Simulation summary

## interface of In0.25Ga0.75As0.125Sb0.875 with Ga0.75Al0.25Sb, pseudomorphic on GaSb(001)
HSE06+SOC results
band offset CBM(Al0.25Ga0.75Sb) − CBM(In0.25Ga0.75As0.125Sb0.875): 0.414 eV
band offset VBM(In0.25Ga0.75As0.125Sb0.875) − VBM(Al0.25Ga0.75Sb): 0.105 eV
computed band gap Eg of In0.25Ga0.75As0.125Sb0.875: 0.361 eV
computed band gap Eg of Ga0.75Al0.25Sb: 0.880 eV

## interface of In0.25Ga0.75As0.4375P0.5625 with Al0.75In0.25P, pseudomorphic on GaAs(001)
HSE06+SOC results
band offset CBM(In0.25Al0.75P) − CBM(In0.25Ga0.75As0.4375P0.5625): -0.133 eV
band offset VBM(In0.25Ga0.75As0.4375P0.5625) − VBM(In0.25Al0.75P): 0.583 eV
computed band gap Eg of In0.25Ga0.75As0.4375P0.5625: 1.60 eV
computed band gap Eg of Al0.75In0.25P: 2.05 eV

## interface of cadmium selenide with Mg0.5Zn0.5Te, pseudomorphic on ZnTe(001)
HSE06+SOC results
band offset CBM(Zn0.5Mg0.5Te) − CBM(CdSe): 1.61 eV
band offset VBM(CdSe) − VBM(Zn0.5Mg0.5Te): -0.570 eV
computed band gap Eg of CdSe: 1.38 eV
computed band gap Eg of Mg0.5Zn0.5Te: 2.42 eV

## interface of Hg0.625Zn0.375S0.8125Te0.1875 with Zn0.0625Cd0.5Mg0.4375S0.625Se0.375, pseudomorphic on Zn0.0625Cd0.9375S(001)
HSE06+SOC results
band offset CBM(Zn0.0625Cd0.5Mg0.4375S0.625Se0.375) − CBM(Hg0.625Zn0.375S0.8125Te0.1875): 0.951 eV
band offset VBM(Hg0.625Zn0.375S0.8125Te0.1875) − VBM(Zn0.0625Cd0.5Mg0.4375S0.625Se0.375): 0.837 eV
computed band gap Eg of Hg0.625Zn0.375S0.8125Te0.1875: 0.883 eV
computed band gap Eg of Zn0.0625Cd0.5Mg0.4375S0.625Se0.375: 2.67 eV

## interface of Zn0.5625Hg0.4375Te with Zn0.125Cd0.875Se0.375Te0.625, pseudomorphic on CdTe(001)
HSE06+SOC results
band offset CBM(Zn0.125Cd0.875Se0.375Te0.625) − CBM(Hg0.4375Zn0.5625Te): 0.0558 eV
band offset VBM(Hg0.4375Zn0.5625Te) − VBM(Zn0.125Cd0.875Se0.375Te0.625): 0.401 eV
computed band gap Eg of Zn0.5625Hg0.4375Te: 0.604 eV
computed band gap Eg of Zn0.125Cd0.875Se0.375Te0.625: 1.06 eV

## In0.8125Ga0.1875As/AlAs0.4375Sb0.5625 on In0.75Al0.25As(001)
HSE06+SOC results
band offset CBM(AlAs0.4375Sb0.5625) − CBM(In0.8125Ga0.1875As): 1.04 eV
band offset VBM(In0.8125Ga0.1875As) − VBM(AlAs0.4375Sb0.5625): 0.0242 eV
computed band gap Eg of In0.8125Ga0.1875As: 0.406 eV
computed band gap Eg of AlAs0.4375Sb0.5625: 1.47 eV

## interface of cadmium telluride with zinc telluride, pseudomorphic on Zn0.5Cd0.5Te(001)
HSE06+SOC results
band offset CBM(ZnTe) − CBM(CdTe): 0.504 eV
band offset VBM(CdTe) − VBM(ZnTe): -0.0161 eV
computed band gap Eg of CdTe: 1.22 eV
computed band gap Eg of ZnTe: 1.71 eV
measured: the interface of ZnTe with CdTe: valence band offset 0.1 eV (in size)

## In0.4375Al0.5Ga0.0625As/GaAs0.0625Sb0.9375 on InP(001)
HSE06+SOC results
band offset CBM(GaAs0.0625Sb0.9375) − CBM(In0.4375Al0.5Ga0.0625As): 0.378 eV
band offset VBM(In0.4375Al0.5Ga0.0625As) − VBM(GaAs0.0625Sb0.9375): -1.09 eV
computed band gap Eg of In0.4375Al0.5Ga0.0625As: 1.40 eV
computed band gap Eg of GaAs0.0625Sb0.9375: 0.688 eV

## interface of Al0.5625In0.4375P with Zn0.75Mg0.25S0.25Se0.75, pseudomorphic on Ge(110)
HSE06+SOC results
remark: this method failed a lab check: barrier for electrons
band offset CBM(Zn0.75Mg0.25S0.25Se0.75) − CBM(In0.4375Al0.5625P): -0.0295 eV

## interface of indium phosphide with Mg0.375Cd0.625S, pseudomorphic on InP(110)
HSE06+SOC results
remark: this method failed a lab check: barrier for electrons
band offset CBM(Cd0.625Mg0.375S) − CBM(InP): 0.0851 eV

## interface of Ga0.5625In0.4375As with In0.125Al0.1875Ga0.6875As0.4375P0.5625, pseudomorphic on GaAs(001)
HSE06+SOC results
band offset CBM(In0.125Al0.1875Ga0.6875As0.4375P0.5625) − CBM(In0.4375Ga0.5625As): 0.657 eV
band offset VBM(In0.4375Ga0.5625As) − VBM(In0.125Al0.1875Ga0.6875As0.4375P0.5625): 0.465 eV
computed band gap Eg of Ga0.5625In0.4375As: 0.784 eV
computed band gap Eg of In0.125Al0.1875Ga0.6875As0.4375P0.5625: 1.91 eV

## interface of Ga0.3125In0.6875As with GaSb0.25As0.75, pseudomorphic on In0.25Ga0.75As(001)
HSE06+SOC results
band offset CBM(GaAs0.75Sb0.25) − CBM(In0.6875Ga0.3125As): 0.458 eV
band offset VBM(In0.6875Ga0.3125As) − VBM(GaAs0.75Sb0.25): -0.0983 eV
computed band gap Eg of Ga0.3125In0.6875As: 0.505 eV
computed band gap Eg of GaSb0.25As0.75: 0.865 eV

## Ge0.90625Sn0.09375/Si0.1875Ge0.8125 on Ge(001)
HSE06+SOC results
band offset CBM(Si0.1875Ge0.8125) − CBM(Ge0.90625Sn0.09375): 0.0493 eV
band offset VBM(Ge0.90625Sn0.09375) − VBM(Si0.1875Ge0.8125): 0.316 eV
computed band gap Eg of Ge0.90625Sn0.09375: 0.459 eV
computed band gap Eg of Si0.1875Ge0.8125: 0.824 eV

## interface of Ga0.6875In0.3125As with AlSb0.25As0.75, pseudomorphic on In0.25Ga0.75As(001)
HSE06+SOC results
band offset CBM(AlAs0.75Sb0.25) − CBM(In0.3125Ga0.6875As): 0.576 eV
band offset VBM(In0.3125Ga0.6875As) − VBM(AlAs0.75Sb0.25): 0.207 eV
computed band gap Eg of Ga0.6875In0.3125As: 0.809 eV
computed band gap Eg of AlSb0.25As0.75: 1.59 eV

## interface of germanium with GaSb0.3125As0.6875, pseudomorphic on Ge(110)
HSE06+SOC results
remark: this method failed a lab check: barrier for electrons
band offset CBM(GaAs0.6875Sb0.3125) − CBM(Ge): 0.103 eV

## interface of In0.375Al0.625P0.9375Sb0.0625 with Hg0.3125Zn0.6875S0.4375Te0.5625, pseudomorphic on In0.3125Ga0.6875As(110)
HSE06+SOC results
remark: this method failed a lab check: barrier for electrons
band offset CBM(Hg0.3125Zn0.6875S0.4375Te0.5625) − CBM(In0.375Al0.625P0.9375Sb0.0625): -0.400 eV

## interface of In0.125Al0.6875Ga0.1875N with gallium nitride, pseudomorphic on GaN(0001)
HSE06+SOC results
band offset CBM(GaN) − CBM(In0.125Al0.6875Ga0.1875N): -0.347 eV
computed band gap Eg of GaN: 3.22 eV

## interface of cadmium telluride with Mg0.9375Zn0.0625Te, pseudomorphic on CdTe(001)
HSE06+SOC results
band offset CBM(Zn0.0625Mg0.9375Te) − CBM(CdTe): 0.936 eV
band offset VBM(CdTe) − VBM(Zn0.0625Mg0.9375Te): 0.608 eV
computed band gap Eg of CdTe: 1.27 eV
computed band gap Eg of Mg0.9375Zn0.0625Te: 2.81 eV

## interface of Cd0.4375Zn0.5625Te with MgTe0.625Se0.375, pseudomorphic on Zn0.625Cd0.375Te(110)
HSE06+SOC results
band offset CBM(MgSe0.375Te0.625) − CBM(Zn0.5625Cd0.4375Te): 0.315 eV
band offset VBM(Zn0.5625Cd0.4375Te) − VBM(MgSe0.375Te0.625): 0.933 eV
computed band gap Eg of Cd0.4375Zn0.5625Te: 1.59 eV
computed band gap Eg of MgTe0.625Se0.375: 2.84 eV

## interface of β-Ga2O3 with β-In0.25Al0.75GaO3, pseudomorphic on β-Ga2O3(−201)
a dielectric-dependent hybrid+SOC results
band offset CBM(β-In0.25Al0.75GaO3) − CBM(β-Ga2O3): 0.544 eV
computed band gap Eg of β-Ga2O3: 5.05 eV
computed band gap Eg of β-In0.25Al0.75GaO3: 5.53 eV

## interface of CdSe0.375S0.625 with Hg0.0625Cd0.9375S0.25Se0.75, pseudomorphic on ZnTe(001)
HSE06+SOC results
band offset CBM(Hg0.0625Cd0.9375S0.25Se0.75) − CBM(CdS0.625Se0.375): -0.146 eV
band offset VBM(CdS0.625Se0.375) − VBM(Hg0.0625Cd0.9375S0.25Se0.75): -0.153 eV
computed band gap Eg of CdSe0.375S0.625: 1.67 eV
computed band gap Eg of Hg0.0625Cd0.9375S0.25Se0.75: 1.37 eV

## interface of In0.5Al0.1875Ga0.3125As with Al0.1875In0.8125P, pseudomorphic on InP(001)
HSE06+SOC results
band offset CBM(In0.8125Al0.1875P) − CBM(In0.5Al0.1875Ga0.3125As): 0.356 eV
band offset VBM(In0.5Al0.1875Ga0.3125As) − VBM(In0.8125Al0.1875P): 0.389 eV
computed band gap Eg of In0.5Al0.1875Ga0.3125As: 0.931 eV
computed band gap Eg of Al0.1875In0.8125P: 1.68 eV

## interface of β-In0.25Al0.75GaO3 with β-In0.5Al1.5O3, pseudomorphic on β-In0.25Al0.75GaO3(010)
a dielectric-dependent hybrid+SOC results
band offset CBM(β-In0.5Al1.5O3) − CBM(β-In0.25Al0.75GaO3): 0.272 eV
computed band gap Eg of β-In0.25Al0.75GaO3: 5.55 eV
computed band gap Eg of β-In0.5Al1.5O3: 6.10 eV

## interface of gallium nitride with Ga0.6875In0.3125N, pseudomorphic on In0.0625Ga0.9375N(0001)
HSE06+SOC results
band offset CBM(In0.3125Ga0.6875N) − CBM(GaN): -0.797 eV
computed band gap Eg of GaN: 3.15 eV

## interface of Ga0.625In0.375As with In0.3125Al0.6875As0.875P0.125, pseudomorphic on In0.3125Al0.6875As0.875P0.125(001)
HSE06+SOC results
band offset CBM(In0.3125Al0.6875As0.875P0.125) − CBM(In0.375Ga0.625As): 0.736 eV
band offset VBM(In0.375Ga0.625As) − VBM(In0.3125Al0.6875As0.875P0.125): 0.439 eV
computed band gap Eg of Ga0.625In0.375As: 0.765 eV
computed band gap Eg of In0.3125Al0.6875As0.875P0.125: 1.94 eV

## interface of β-Ga1.75Al0.25O3 with β-Ga0.5Al1.5O3, pseudomorphic on β-Al0.75Ga1.25O3(−201)
a dielectric-dependent hybrid+SOC results
band offset CBM(β-Ga0.5Al1.5O3) − CBM(β-Ga1.75Al0.25O3): 1.07 eV
computed band gap Eg of β-Ga1.75Al0.25O3: 5.42 eV
computed band gap Eg of β-Ga0.5Al1.5O3: 6.86 eV

## interface of gallium nitride with aluminum nitride, pseudomorphic on GaN(0001)
HSE06+SOC results
band offset CBM(AlN) − CBM(GaN): 1.36 eV
computed band gap Eg of GaN: 3.22 eV
computed band gap Eg of AlN: 5.08 eV
measured: the interface of AlN with GaN: conduction band offset 2 eV (AlN's edge is the higher)

## interface of β-Ga1.5In0.5O3 with β-Ga2O3, pseudomorphic on β-In0.25Ga1.75O3(010)
a dielectric-dependent hybrid+SOC results
band offset CBM(β-Ga2O3) − CBM(β-Ga1.5In0.5O3): 0.398 eV
computed band gap Eg of β-Ga1.5In0.5O3: 4.45 eV
computed band gap Eg of β-Ga2O3: 4.86 eV

## interface of calcium stannate with PbTi0.5Hf0.5O3, pseudomorphic on La0.5Y0.5ScO3(001)
a dielectric-dependent hybrid+SOC results
remark: this method failed a lab check: barrier for electrons
band offset CBM(PbHf0.5Ti0.5O3) − CBM(CaSnO3): 0.134 eV

## interface of β-Ga1.75Al0.25O3 with β-Al1.25In0.25Ga0.5O3, pseudomorphic on β-AlIn0.5Ga0.5O3(001)
a dielectric-dependent hybrid+SOC results
band offset CBM(β-Al1.25In0.25Ga0.5O3) − CBM(β-Ga1.75Al0.25O3): 0.472 eV
computed band gap Eg of β-Ga1.75Al0.25O3: 5.05 eV
computed band gap Eg of β-Al1.25In0.25Ga0.5O3: 5.82 eV

## interface of Al0.6875Ga0.3125As0.5Sb0.5 with indium phosphide, pseudomorphic on InP(001)
HSE06+SOC results
band offset CBM(InP) − CBM(Al0.6875Ga0.3125As0.5Sb0.5): -0.750 eV
band offset VBM(Al0.6875Ga0.3125As0.5Sb0.5) − VBM(InP): 0.572 eV
computed band gap Eg of Al0.6875Ga0.3125As0.5Sb0.5: 1.56 eV
computed band gap Eg of InP: 1.38 eV

## interface of In0.25Ga0.75As0.0625Sb0.9375 with AlSb0.625As0.375, pseudomorphic on GaSb(001)
HSE06+SOC results
band offset CBM(AlAs0.375Sb0.625) − CBM(In0.25Ga0.75As0.0625Sb0.9375): 0.379 eV
band offset VBM(In0.25Ga0.75As0.0625Sb0.9375) − VBM(AlAs0.375Sb0.625): 0.602 eV
computed band gap Eg of In0.25Ga0.75As0.0625Sb0.9375: 0.345 eV
computed band gap Eg of AlSb0.625As0.375: 1.33 eV